Task: estimate the r²SCAN+rVV10 result for Zn on Ge's site in cristobalite-like GeSe2 (I-42d).
Answer: d_min(Zn–Se), q = 0 2.30 Å, Zn off-site displacement, q = 0 1.10 Å, d_min(Zn–Se), q = -2 2.43 Å and Zn off-site displacement, q = -2 0.01 Å